{"compound": "fluorinated β-Ga2O3(010) with 11.6 F/nm²", "system": "reaction Ga(OCH3)2* + F* → Ga vacancy + GaF(OCH3)2(g) at a top Ga atom (originally bonded to 3 F and 2 O), surface unit cell of 1.37 nm²", "method": "HSE06-D3(BJ)//r2SCAN+rVV10", "remark": "not checked against measurements; the surface is metastable, as it has a lower form", "ΔE_des of the etch product [eV]": 5.13}
{"compound": "fluorinated rutile SnO2(110), with 9.3 F per nm²", "system": "reaction SnH3* + F* → Sn vacancy + SnH3F(g) at a top Sn atom (originally bonded to 5 O and 1 F), 1.29 nm² cell", "method": "r2SCAN+rVV10", "remark": "not checked against measurements; a state may be metastable; sensitive to the slab's thickness", "ΔE_des of the etch product [eV]": 1.73}
{"compound": "NiCl2(10-14) surface", "system": "reaction Ni(OH)2* → Ni vacancy + Ni(OH)2(g) at a top Ni atom (originally bonded to 5 Cl), surface unit cell of 1.44 nm²", "method": "rev-vdW-DF2//r2SCAN+rVV10", "remark": "not checked against measurements", "ΔE_des of the etch product [eV]": 3.28}
{"compound": "LiF(100)", "system": "reaction LiI* → Li vacancy + LiI(g) at a top Li atom (originally bonded to 5 F), 1.18 nm² cell", "method": "RPBE//r2SCAN+rVV10", "remark": "not checked against measurements", "ΔE_des of the etch product [eV]": 2.20}
{"compound": "5-coordinate surface site on α-AlF3(01-12)", "system": "reaction Al(acnac)* + 2 F* → Al vacancy + AlF2(acnac)(g) (acnac = 4-iminopent-2-en-2-olate) at a top Al atom (originally bonded to 5 F), surface unit cell of 1.92 nm²", "method": "RPBE//r2SCAN+rVV10", "remark": "not checked against measurements", "ΔE_des of the etch product [eV]": 2.27}
{"compound": "(0001) surface of ruthenium with one adatom", "system": "reaction Ru(CO)4* → Ru(CO)4(g) at the added Ru atom (originally bonded to 3 Ru), surface unit cell of 1.57 nm²", "method": "rev-vdW-DF2//r2SCAN+rVV10", "remark": "not checked against measurements; a state may be metastable; its electronic state is in doubt", "ΔE_des of the etch product [eV]": 3.53}
{"compound": "β-ZrF4(-111) slab", "system": "reaction Zr(NH3)* + 4 F* → Zr vacancy + ZrF4(NH3)(g) at a top Zr atom (originally bonded to 6 F), surface unit cell of 1.80 nm²", "method": "r2SCAN+rVV10", "remark": "not checked against measurements; a state may be metastable", "ΔE_des of the etch product [eV]": 2.95}
{"compound": "HfF4 in the amorphous phase", "system": "reaction HfI2* + 2 F* → Hf vacancy + HfF2I2(g) at a top Hf atom (originally bonded to 6 F), surface unit cell of 1.39 nm²", "method": "r2SCAN+rVV10", "remark": "not checked against measurements; one site of one small amorphous model", "ΔE_des of the etch product [eV]": 2.88}
{"compound": "amorphous HfO2 with 6.7 F per nm²", "system": "reaction Hf(hfac)* + 3 F* → Hf vacancy + HfF3(hfac)(g) at a top Hf atom (originally bonded to 5 F and 1 O), 1.19 nm² cell", "method": "HSE06-D3(BJ)//r2SCAN+rVV10", "remark": "not checked against measurements; a state may be metastable; one patch of a glass that a learned potential made; the surface is metastable, as it has a lower form", "ΔE_des of the etch product [eV]": 4.34}
{"compound": "clean Cr2O3(01-12) surface", "system": "reaction Cr(acac)3* + 3 H* (on O) → Cr vacancy holding 3 H + Cr(acac)3(g) at a top Cr atom (originally bonded to 5 O), surface unit cell of 1.32 nm²", "method": "rev-vdW-DF2//r2SCAN+rVV10", "remark": "not checked against measurements; a state may be metastable; crowded by its periodic images", "ΔE_des of the etch product [eV]": 2.68}
{"compound": "wurtzite-type ZnO(10-10), clean surface", "system": "reaction ZnCl2(PEt3)* + 2 H* (on O) → Zn vacancy holding 2 H + ZnCl2(PEt3)(g) at a top Zn atom (originally bonded to 3 O), surface unit cell of 1.34 nm²", "method": "ωB97M-V//r2SCAN+rVV10", "remark": "not checked against measurements; a state may be metastable", "ΔE_des of the etch product [eV]": 3.57}
{"compound": "MgF2(110) surface", "system": "reaction Mg(OCH3)* + F* → Mg vacancy + MgF(OCH3)(g) at a top Mg atom (originally bonded to 5 F), surface unit cell of 1.58 nm²", "method": "rev-vdW-DF2//r2SCAN+rVV10", "remark": "not checked against measurements", "ΔE_des of the etch product [eV]": 5.46}
{"compound": "HfF4(100) surface with one added formula unit of HfF4", "system": "reaction Hf(NH3)2* + 4 F* → HfF4(NH3)2(g) at the added Hf atom (originally bonded to 6 F), surface unit cell of 1.52 nm²", "method": "ωB97M-V//r2SCAN+rVV10", "remark": "not checked against measurements", "ΔE_des of the etch product [eV]": 3.44}
{"compound": "pristine α-Al2O3(0001)", "system": "reaction Al(acnac)3* + 3 H* (on O) → Al vacancy holding 3 H + Al(acnac)3(g) (acnac = 4-iminopent-2-en-2-olate) at a top Al atom (originally bonded to 3 O), surface unit cell of 1.37 nm²", "method": "ωB97M-V//r2SCAN+rVV10", "remark": "not checked against measurements; a state may be metastable; crowded by its periodic images", "ΔE_des of the etch product [eV]": 5.20}
{"compound": "CaF2(111) surface", "system": "reaction Ca(CH3)2* → Ca vacancy + Ca(CH3)2(g) at a top Ca atom (originally bonded to 7 F), surface unit cell of 1.52 nm²", "method": "rev-vdW-DF2//r2SCAN+rVV10", "remark": "not checked against measurements", "ΔE_des of the etch product [eV]": 5.09}
{"compound": "F-terminated bixbyite In2O3(111) (3.4 F nm⁻²)", "system": "reaction In(HCOO)3* → In vacancy + In(HCOO)3(g) at a top In atom (originally bonded to 3 O and 3 F), surface unit cell of 1.78 nm²", "method": "ωB97M-V//r2SCAN+rVV10", "remark": "not checked against measurements; a state may be metastable", "ΔE_des of the etch product [eV]": 5.47}
{"compound": "(111) surface of copper with one adatom", "system": "reaction Cu(acac)* → Cu(acac)(g) at the added Cu atom (originally bonded to 3 Cu), surface unit cell of 1.37 nm²", "method": "RPBE//r2SCAN+rVV10", "remark": "not checked against measurements", "ΔE_des of the etch product [eV]": 1.19}
{"compound": "CoCl2(10-14)", "system": "reaction Co(hfac)2* → Co vacancy + Co(hfac)2(g) at a top Co atom (originally bonded to 5 Cl), 1.49 nm² cell", "method": "rev-vdW-DF2//r2SCAN+rVV10", "remark": "not checked against measurements; another spin state is close in energy; crowded by its periodic images", "ΔE_des of the etch product [eV]": 0.85}
{"compound": "fluorinated (-111) facet of m-HfO2 carrying 18.3 F per square nanometre", "system": "reaction Hf(hfac)4* → Hf vacancy + Hf(hfac)4(g) at a top Hf atom (originally bonded to already come out onto the surface, 6.3 Å from its site, and has 6 F), rebuilt surface, 1.31 nm² simulation cell", "method": "r2SCAN+rVV10", "remark": "not checked against measurements; crowded by its periodic images; the surface has many rebuilt forms, and lower ones may exist; the surface is metastable, as it has a lower form", "ΔE_des of the etch product [eV]": 3.09}
{"compound": "CuCl2(001) surface", "system": "reaction Cu* + 2 Cl* → Cu vacancy + CuCl2(g) at a top Cu atom (originally bonded to 4 Cl), surface unit cell of 1.67 nm²", "method": "RPBE//r2SCAN+rVV10", "remark": "not checked against measurements; a lower magnetic state may exist; its electronic state is in doubt", "ΔE_des of the etch product [eV]": 1.26}
{"compound": "GaF3(01-12) at its sixfold site", "system": "reaction Ga(hfac)* + 2 F* → Ga vacancy + GaF2(hfac)(g) at a top Ga atom (originally bonded to 6 F), 2.01 nm² cell", "method": "rev-vdW-DF2//r2SCAN+rVV10", "remark": "not checked against measurements", "ΔE_des of the etch product [eV]": 3.55}
{"compound": "InF3(01-12) surface", "system": "reaction In(CO)* + 3 F* → In vacancy + InF3(CO)(g) at a top In atom (originally bonded to 6 F), surface unit cell of 1.17 nm²", "method": "ωB97M-V//r2SCAN+rVV10", "remark": "not checked against measurements", "ΔE_des of the etch product [eV]": 4.65}
{"compound": "FeCl2(10-14) surface", "system": "reaction Fe(acac)* + Cl* → Fe vacancy + FeCl(acac)(g) at a top Fe atom (originally bonded to 5 Cl), surface unit cell of 1.50 nm²", "method": "r2SCAN+rVV10", "remark": "not checked against measurements; includes a rearrangement of the surface; the vacancy's form may be peculiar to r2SCAN+rVV10", "ΔE_des of the etch product [eV]": 1.97}
{"compound": "ZnF2(110) surface", "system": "reaction Zn(Me2amd)* + F* → Zn vacancy + ZnF(Me2amd)(g) (Me2amd = N,N'-dimethylacetamidinate) at a top Zn atom (originally bonded to 5 F), surface unit cell of 1.65 nm²", "method": "ωB97M-V//r2SCAN+rVV10", "remark": "not checked against measurements", "ΔE_des of the etch product [eV]": 3.97}